First-principles data

DFT-HSE06 gives the SmNa3Br6(11-20) surface (R-3, no. 148) (3.7 Å thin film) (remark: doubtful: this k-mesh is coarse for a metal) a valence band maximum below the vacuum level of 7.44 eV.